Y<sub>15</sub>TaSi<sub>16</sub> [#35]; DFT-r2SCAN; heat of formation -0.84 eV/atom
ordered Cd<sub>0.2</sub>Zn<sub>0.8</sub>O(010) surface [#36]; DFT-r2SCAN; ionization energy 5.79 eV